Calculated properties

We ran optPBE-vdW on ZrRu₂Si₃ [I4/mmm] and found that its E_f is -0.48 eV/atom. When Fe₄Pt [I4/m] (parallel spins) is calculated with r2SCAN meta-GGA, the maximum local spin moment is 3.003 μ_B. We ran GGA-PBEsol on Ti₂FeF₉ [P-3m1] (remark: without LO-TO splitting) and found that its highest-frequency Γ mode without LO–TO splitting is 582 cm-1. We ran vdW-DF3-opt2 on cubic KNbO₃ and found that its theoretical band gap is 1.54 eV.